Computed values

| crystal | space group | system | functional | remark | result |
|---|---|---|---|---|---|
| orthorhombic BaAuF | Cmcm, no. 63 | - | r2SCAN+rVV10 | elastically unstable | volumetric mass density 8.19 g/cm3 |
| monoclinic K2TcO4 | C2/m, no. 12 | - | r²SCAN | - | electron density-of-states effective mass 15 m_0; effective conduction band density of states (300 K) 1.4e+21 per cm³; energy separation to the next conduction band of the same spin 0.00 eV; m_h* 31 m_0; valence-band density-of-states effective mass 17 m_0; effective density of states in the valence band at 300 K 1.7e+21 per cm³ |
| cubic V6SnGe | Pm-3, no. 200 | - | r²SCAN | - | mean Bader charge on vanadium atoms 0.44 e; mean Bader charge on tin atoms -1.29 e; mean Bader charge on germanium atoms -1.33 e |
| monoclinic Cs2PdPu3O12 | C2/m, no. 12 | - | r²SCAN | - | cell volume per atom 17.5 Å3/atom |
| orthorhombic TaW2Si6 | C222, no. 21 | - | r²SCAN | - | absorptive part of the interband relative permittivity at 0.5 eV 19; absorptive part of the interband relative permittivity at 0.75 eV 16; absorptive part of the interband relative permittivity at 1 eV 10; absorptive part of the interband relative permittivity at 1.25 eV 5.9; absorptive part of the interband relative permittivity at 1.5 eV 12; absorptive part of the interband relative permittivity at 2 eV 21 |
| tetragonal ZrZnGe | P4/nmm, no. 129 | - | r²SCAN | - | distance between the nearest zinc and germanium atoms 2.65 Å; distance between the nearest zirconium and germanium atoms 2.75 Å |
| SrCaYBiO6 | P-4n2 | - | HSE06 | - | calculated energy band gap 3.82 eV |
| Eu2Cl5 | C2/c | 151Eu Mössbauer spectrum | r2SCAN+rVV10 | - | Eu isomer shift δ (vs. EuF3) -6.6 mm/s |
| orthorhombic FrEuSiS4 | P212121, no. 19 | - | r2SCAN+rVV10 | - | E_VBM − E_VBM(opposite spin) 0.18 eV; fully spin-polarised energy range at the bottom of the conduction band 3.66 eV |
| rhombohedral Pd3PtGa4 | R3, no. 146 | - | r²SCAN | - | cell volume per atom 14.8 Å3/atom |
| tetragonal MgFeTiO4 | P41, no. 76 | - | r2SCAN+U | - | Fe local moment 3.44 μ_B; Ti local moment 0.05 μ_B |
| Hf6NiGe2 | P-62m | - | r²SCAN | - | 4p-projected electron count per Ge site in the occupied bands 3.1; E_F-referenced center of mass of the occupied Ge 4p partial DOS -2.88 eV |
| monoclinic KCoScBr6 | C2, no. 5 | - | r2SCAN+U+rVV10 | - | magnetization M 0.00 μB per atom |
| monoclinic SrPu(PO4)2 | C2/m, no. 12 | - | r²SCAN | - | magnetization M 0.33 μB per atom |
| K2Cu(SeO4)2 | P-1 | - | r²SCAN | - | distance between the nearest selenium and oxygen atoms 1.63 Å; distance between the nearest copper and oxygen atoms 1.94 Å; distance between the nearest potassium and oxygen atoms 2.70 Å |
| rhombohedral NaBi2FeO6 | R3, no. 146 | - | r2SCAN+U shifted to the HSE06 gap | - | RI (long-wavelength limit) 2.40; electronic contribution to the dielectric constant 5.78; n(589 nm) 2.70; long-wavelength birefringence 0.016; birefringence at 589 nm 0.195; absorption threshold for vertical transitions at α = 1 μm⁻¹ 1.76 eV |
| triclinic C14H13BrN2O2S | P-1, no. 2 | - | r2SCAN+rVV10 | - | cell volume per atom 10.3 Å3/atom |
| rhombohedral Li3Sc3TiTe8 | R-3m, no. 166 | - | r2SCAN+rVV10 | - | calculated lowest direct bandgap 0.16 eV; calculated E_g (with SOC) 0.00 eV |
| monoclinic Y6SiTe5 | C2/m, no. 12 | - | r2SCAN+rVV10 | - | 11 component of the elastic stiffness tensor in Voigt notation 109 GPa; 12 component of the elastic stiffness tensor in Voigt notation 36.2 GPa; 13 component of the elastic stiffness tensor in Voigt notation 48.6 GPa; 22 component of the elastic stiffness tensor in Voigt notation 108 GPa; 23 component of the elastic stiffness tensor in Voigt notation 49.1 GPa; 33 component of the elastic stiffness tensor in Voigt notation 95.4 GPa |
| trigonal PtAu2Bi6 | P-31m, no. 162 | - | r2SCAN+rVV10 | - | mean Bader charge on platinum atoms -0.84 e; mean Bader charge on gold atoms -0.69 e; mean Bader charge on bismuth atoms 0.37 e |
| cubic Li6MgBr2Cl6 | Fm-3m, no. 225 | - | r²SCAN | - | electron density-of-states effective mass 0.42 m_0; effective conduction band density of states (300 K) 6.9e+18 per cm³; energy separation between the two lowest conduction bands 0.68 eV; m_h* 2.5 m_0; valence-band density-of-states effective mass 14 m_0; effective density of states in the valence band at 300 K 1.3e+21 per cm³ |
| orthorhombic Mg2Zr3Ag2 | Cmmm, no. 65 | - | r²SCAN | - | reflectance at a wavelength of 450 nm 61 %; reflectance at a wavelength of 550 nm 69 %; reflectance at a wavelength of 633 nm 71 %; reflectance at a wavelength of 650 nm 71 % |
| rhombohedral Cu4Zn3Ga2 | R-3m, no. 166 | - | r²SCAN | - | plasma frequency 7.85 eV; v_F,rms 11.4 ×10⁵ m/s; bulk resistivity × electron mean free path 9.30 ×10⁻¹⁶ Ω m²; minimum plasma energy ħω_p 7.40 eV; Drude plasma energy (maximum over directions) 8.07 eV; ρ_0λ along the best axis 8.98 ×10⁻¹⁶ Ω m² |
| rhombohedral Na3Ho3HfS8 | R-3m, no. 166 | - | r²SCAN | - | electron band mass 0.67 m_0 |
| triclinic Ca2AlTiSi2O9F | P-1, no. 2 | - | r²SCAN | - | electron m* (∥ b) 0.79 m_0; electron effective mass m* along a direction tilted 9° from the reciprocal axis a* 7.7 m_0 |
| tetragonal Sr2Pd3Zn4Ga | P-4m2, no. 115 | - | r²SCAN | - | average QTAIM atomic volume of Sr 18.8 Å3; average QTAIM atomic volume of Pd 24.4 Å3; average QTAIM atomic volume of Zn 16.9 Å3; average QTAIM atomic volume of Ga 20.4 Å3 |
| Pb2O3 | Pnma | - | r²SCAN | - | electron band mass 2.00 m_0 |
| Bi2TeSeBr2 | P3m1 | - | r2SCAN+rVV10 | - | Te-site V_zz -1.27 ×10²¹ V/m²; asymmetry parameter of the electric field gradient at Te 0.00; Se-site V_zz -7.16 ×10²¹ V/m²; asymmetry parameter of the electric field gradient at Se 0.00 |
| G-phase Hf6Co16Ge7 | - | - | r²SCAN | - | DOS at the Fermi level 0.38 per eV per atom |
| tetragonal SrGa2Te4 | I422, no. 97 | - | r2SCAN+rVV10 | - | mean Bader charge on strontium atoms 1.52 e; mean Bader charge on gallium atoms 0.70 e; mean Bader charge on tellurium atoms -0.73 e |
| monoclinic BaWN3 | P21/c, no. 14 | - | r²SCAN | - | electron band mass 0.98 m_0 |
| cubic CaLaGaAl | F-43m, no. 216 | - | r²SCAN | - | CIE 1976 lightness 85; colour parameter a* -3; color parameter b* -3; CIELAB chroma C* 4 |